Simulation summary

At the PET-OMat-S+D3(BJ) (machine-learned potential) level, Ga2TeSe (space group R3m) shows a lowest optical phonon at the zone centre (negative if imaginary) of 46.43 cm⁻¹.
At the PBEsol level, hcp Au (space group P63/mmc) shows a lowest optical phonon at the zone centre (negative if imaginary) of 40.55 cm⁻¹.
At the PBE level, fluorite MgF2 (space group Fm-3m) shows a lowest optical phonon at the zone centre (negative if imaginary) of 234.3 cm⁻¹.
At the PBE+D4 level, ordered Cd₀.₅Zn₀.₅O (space group P3m1, trigonal) shows a lowest optical phonon at the zone centre (negative if imaginary) of 59.51 cm⁻¹.
At the LDA level, ordered Zn₀.₅Hg₀.₅Se (space group P4̄m2, tetragonal) shows a lowest optical phonon at the zone centre (negative if imaginary) of 37.78 cm⁻¹.
At the PET-MAD-S 1.6 (machine-learned potential) level, ordered Sc₀.₇₅In₀.₂₅N (space group P4/mmm, tetragonal) (+2% strain along the [100] axis, no transverse cell relaxation) shows a lowest optical phonon at the zone centre (negative if imaginary) of 126.0 cm⁻¹.
At the PBE+rVV10L level, zinc-blende Si₀.₅Ge₀.₅ (+2.4% isotropic strain within the (110) plane) shows a lowest optical phonon at the zone centre (negative if imaginary) of 379.2 cm⁻¹.
At the PBE level, a two-dimensional structure of boron nitride shows a lowest optical phonon at the zone centre (negative if imaginary) of 804.5 cm⁻¹.
According to SevenNet-l3i5 (machine-learned potential), RuPt₂Ni₃Si₃ (space group Amm2, orthorhombic) has a lowest optical phonon at the zone centre (negative if imaginary) of 78.32 cm⁻¹.
According to LDA, ordered InAs₀.₇₅P₀.₂₅ (space group P4̄3m, cubic) (remark: doubtful) has a lowest optical phonon at the zone centre (negative if imaginary) of 51.99 cm⁻¹.
At the PBE level, rhombohedral barium metatitanate (space group R3m, rhombohedral) (+2% [0001] uniaxial strain) shows a lowest optical phonon at the zone centre (negative if imaginary) of 146.3 cm⁻¹, a mean electronic relative permittivity of 5.338 and a long-wavelength refractive index (mean over directions) of 2.311. Experiment gives unstrained BaTiO3 (P4mm) an electronic permittivity of 5.4 and a refractive index of 2.365 (at 546 nm).
At the PET-OMat-S (machine-learned potential) level, ordered Ga₀.₅Al₀.₅As (space group P3m1, trigonal) (-0.8% isotropic strain within the (0001) plane) shows a lowest optical phonon at the zone centre (negative if imaginary) of 61.72 cm⁻¹.